Calculated properties

one-shot HSE06 on r2SCAN+rVV10 orbitals and geometries predicts that a free-standing ZrO2 slab (parent phase: polar orthorhombic Pca21, orientation: (010), cation layers: 6) (polarization along c, 2×1 supercell, unpassivated, 1 Ti on Zr sites per 54 Å², in the surface cation layer) (remark: the same calculation in r2SCAN+rVV10 missed its lab check) has a Ti seg. energy vs. mid-film position (favorable when negative) of -0.623 eV per Ti. r2SCAN+rVV10 gives an isolated slab with 6 metal-atom layers built from bulk P21/c HfO2 in the (-111) orientation (with 2 H2O taken up on each face, doped with 1 Ti for Hf per 44 Å² cell, dopants in the outermost cation layer) (remark: this method missed its lab check) a Ti seg. energy vs. mid-film position (favorable when negative) of -0.155 eV per Ti.